DFT results

1. GdSeCl (Pmmn, No. 59): hybrid DFT (HSE06) theoretical least direct gap 3.35 eV
2. HgP2 (Pna2_1, No. 33): GW (G0W0@r²SCAN) theoretical least direct gap 1.95 eV, quasiparticle weight at valence top 0.77, quasiparticle weight at conduction bottom 0.78, theoretical band gap with spin-orbit coupling 1.83 eV, theoretical least direct gap with spin-orbit coupling 1.96 eV